compound	symmetry	case	functional	remark	result
Sn₃Rh₂RuMg₃	P6̄2m, #189	neutral Sn on the Mg site, 27-atom cell	r2SCAN	-	density of states within about 0.4 eV of the Fermi energy 0.411 states/eV per atom
Ir₄Sc₂Mg₂B	I4/mmm, #139	(1 0 1) face, 4.7 Å film	GAM	doubtful: it includes the strain energy of another functional's geometry	surface energy σ 1.64 J/m2
IrRb₄O₄	C2/m, #12	neutral vacant O site, 36-atom cell	PBEsol	-	calculated max. energy gap near EF 0.233 eV; calculated occupied-unoccupied gap 0.000 eV
Y2NiSi2	C2/m	(010) surface, 8.3 Å film	r2SCAN	-	density of states within about 0.2 eV of the Fermi energy 0.796 states/eV per atom
CuAgGeSe₃	Cc, #9	-	PBEsol	-	mean atomic volume 22.9 A^3/atom
alpha-MoNiO₄	-	Au on the Mo site (site 2 of 2), 1 in 4	BEEF-vdW	doubtful: it includes the strain energy of another functional's geometry	substitutional energy 9.97 eV
NiTiHfSi₃	Amm2, #38	-	PBEsol+SOC	-	density of states within about 0.2 eV of the Fermi energy 0.722 states/eV per atom
In₂IrO₆	Pnnm, #58	(0 0 1) face, 13.1 Å film	LDA	doubtful: it includes the strain energy of another functional's geometry	surface energy σ 1.59 J/m2
V5Au	Cmmm	(100) surface, 8.7 Å film	mBEEF	doubtful: it includes the strain energy of another functional's geometry	surface energy σ 2.47 J/m2
Mo₂NbSe₂Te₄	P3m1, #156	-	HSE06	-	density of states within about 0.4 eV of the Fermi energy 0.425 states/eV per atom
AlPd₂Nb	P4/mmm, #123	Si on the Al site, 1 in 8	MACE-MPA-0 (machine-learned potential)	-	substitutional energy 0.74 eV
Sr₂KRbI₆	R3, #146	neutral vacant Sr site (site 2 of 2), 30-atom cell	PBEsol+D3(BJ)	-	net spin magnetisation per cell 2 μB; maximum local spin moment 0.449 μB
Ti2Ag	I4/mmm	Pb substituting for Ag, 1 in 9	r2SCAN+SOC	-	substitutional energy 0.07 eV
Rh₄MgSr₂As₃	C222, #21	Sn on the As site (4-fold site), 1 in 9	LDA	-	density of states within about 0.4 eV of the Fermi energy 0.499 states/eV per atom
anticotunnite Li₂O	-	(0 0 1) face, 5.8 Å film	WC	doubtful: it includes the strain energy of another functional's geometry	surface energy σ 0.61 J/m2
InPt₉TiHf	I4/mmm, #139	-	r2SCAN	-	ρ 18.37 g/cm3; mean nearest-neighbour distance 2.761 Å; a-axis lattice constant 5.633 Å; cell length c 23.89 Å; average distance from Ti to its 12 nearest neighbors 2.790 Å; average distance from Hf to its 12 nearest neighbors 2.800 Å
Cu₂GeSTe₂	Imm2, #44	-	vdW-DF3-opt1	doubtful: it includes the strain energy of another functional's geometry	ΔEf -0.13 eV/atom
Au₄Ti	I4/m, #87	(1 0 1) face, 10.1 Å film	r2SCAN	-	surface energy σ 1.55 J/m2
SnPbS₂	R3̄m, #166	Ga on the Sn site, 1 in 8	r2SCAN-L	doubtful: it includes the strain energy of another functional's geometry	substitutional energy 0.43 eV
In₇Pd₂Sc	I4/mmm, #139	neutral vacant In site (4-fold site), 30-atom cell	r2SCAN	-	largest displacement of a host atom 0.157 Å
AgIn₇	P6̄m2, #187	-	HSE06	-	density of states within about 0.4 eV of the Fermi energy 0.377 states/eV per atom
Rh₆Hf₂C	Fm3̄m, #225	(1 1 1) face, 13.7 Å film	r2SCAN	-	surface energy σ 2.46 J/m2
CuNi₅	P4/mmm, #123	(1 0 1) face, 9.6 Å film	MEAM (force field)	-	surface energy σ 1.84 J/m2
ScInGa2N4	C2/m	neutral Ga-on-Sc antisite, 32-atom cell	PBEsol	-	calculated max. energy gap near EF 1.460 eV; calculated occupied-unoccupied gap 1.460 eV